HfWRu (Cmcm)
functional: r2SCAN
magnetic moment: 0.00 μ_B/atom

NiScAlS4 (P2/m)
functional: r²SCAN+rVV10
calculated density: 3.03 g/cm³
E_hull (compound itself excluded from the hull): 49 meV per atom
E_coh per atom: 4.93 eV/atom
DOS at the Fermi level: 0.26 per eV per atom